Calculated properties

Within r2SCAN+rVV10, Pb substituting for Hg in Mg2Hg in Pnma (1 in 8) is found to have an electronic density of states near the Fermi level (within about 0.4 eV) of 0.324 states/eV per atom.
Within PBE, the point defect In_Ir (site 1 of 2) in RuIr3O8 in Cmmm, No. 65 (1 in 6) is found to have an electronic density of states near the Fermi level (within about 0.4 eV) of 0.524 states/eV per atom.
The point defect F_N (site 2 of 2) in δ3-molybdenum mononitride (1 in 16) was studied in PW91, where its electronic density of states near the Fermi level (within about 0.4 eV) equals 0.412 states/eV per atom.
Within PBEsol, ordered W0.5Mo0.5 in Pmmm, No. 47 is found to have an electronic density of states near the Fermi level (within about 0.4 eV) of 0.542 states/eV per atom.
ordered Sn0.4Ge0.6 in Cm, No. 8 was studied in LDA, where its electronic density of states near the Fermi level (within about 0.4 eV) equals 0.104 states/eV per atom, its Hill-averaged shear modulus G_H equals 38.03 GPa, its Young's modulus (Voigt–Reuss–Hill average) equals 93.53 GPa, its Voigt-Reuss-Hill Poisson ratio ν_VRH equals 0.230 and its Vickers hardness (empirical model) equals 5.743 GPa.
ordered Sn0.5Ge0.5 in R-3m, No. 166 was studied in SCAN, where its electronic density of states near the Fermi level (within about 0.4 eV) equals 0.072 states/eV per atom.
W3MoGe2Si6 in Imm2, No. 44 was studied in PBE, where its electronic density of states near the Fermi level (within about 0.4 eV) equals 0.166 states/eV per atom.
IrCoNiAl3 in P4mm, No. 99 was studied in PBE, where its electronic density of states near the Fermi level (within about 0.4 eV) equals 0.400 states/eV per atom, its spin polarization P close to the Fermi level equals 10.12 % and its maximum site-projected spin moment equals 0.478 Bohr magnetons.
The point defect Ga_Si (next to 4 Ge) in ordered Sn0.1Ge0.7Si0.2 in R3m, No. 160 (25% Ga) was studied in r²SCAN, where its electronic density of states near the Fermi level (within about 0.4 eV) equals 0.104 states/eV per atom.
Within r2SCAN+rVV10, the neutral point defect V_Se (site 1 of 4) in TaMoSe4 in Cm, No. 8 (36-atom cell) is found to have an electronic density of states near the Fermi level (within about 0.4 eV) of 0.408 states/eV per atom.
The neutral point defect V_Nb in NbMoS4 in Pmma, No. 51 (24-atom cell) was studied in PBE+D3(BJ), where its electronic density of states near the Fermi level (within about 0.4 eV) equals 0.568 states/eV per atom.
Within AM05, RbSrAu10 in P6/mmm, No. 191 (remark: doubtful) is found to have an electronic density of states near the Fermi level (within about 0.4 eV) of 0.327 states/eV per atom.
YSc3Cu4 in Im-3m was studied in LDA, where its electronic density of states near the Fermi level (within about 0.4 eV) equals 0.762 states/eV per atom and its E_mix (ref. YCu and ScCu, both Pm-3m) equals 21.86 meV/atom.
nickeline (nickel arsenide) was studied in PBE, where its electronic density of states near the Fermi level (within about 0.4 eV) equals 0.603 states/eV per atom.
Within PBEsol, the point defect Co_Cu in PtCuAl4 in P4/mmm, No. 123 (1 in 4) is found to have an electronic density of states near the Fermi level (within about 0.4 eV) of 0.402 states/eV per atom.
Ge3Si2C in P3m1 was studied in AM05, where its electronic density of states near the Fermi level (within about 0.4 eV) equals 0.101 states/eV per atom.
Within PBE, the point defect Al_Sn in ordered Sn0.1Ge0.9 in R3m, No. 160 (1 in 4) is found to have an electronic density of states near the Fermi level (within about 0.4 eV) of 0.085 states/eV per atom.
The point defect C_B in AlB2-type yttrium diboride in P6/mmm, No. 191 (under -1% of biaxial strain in the (0001) plane, 1 in 16) was studied in LDA, where its electronic density of states near the Fermi level (within about 0.4 eV) equals 0.329 states/eV per atom.
ordered Zr0.5Ti0.5Cu in Cm, No. 8 was studied in PBEsol, where its electronic density of states near the Fermi level (within about 0.4 eV) equals 1.069 states/eV per atom.
In2NP in R3m, No. 160 was studied in PBE, where its electronic density of states near the Fermi level (within about 0.4 eV) equals 0.110 states/eV per atom.
LiCo3Fe3Si3Ge in R3m was studied in PBE, where its electronic density of states near the Fermi level (within about 0.4 eV) equals 0.763 states/eV per atom, its spin polarization P close to the Fermi level equals -44.32 %, its maximum site-projected spin moment equals 1.773 Bohr magnetons and its E_mix (ref. LiCo3Fe3Ge4 and LiCo3Fe3Si4, both R3m) equals 3.502 meV/atom.
A neutral N-on-C antisite in TiTaCN in R3m (28-atom cell) was studied in r²SCAN, where its electronic density of states near the Fermi level (within about 0.4 eV) equals 0.331 states/eV per atom.
A neutral As interstitial in Sb2AsS2 in C2/m (30-atom cell) was studied in optB88-vdW, where its electronic density of states near the Fermi level (within about 0.4 eV) equals 0.146 states/eV per atom.
ordered Ge1.5Si1.5C in R3m, No. 160 was studied in LDA, where its electronic density of states near the Fermi level (within about 0.4 eV) equals 0.169 states/eV per atom.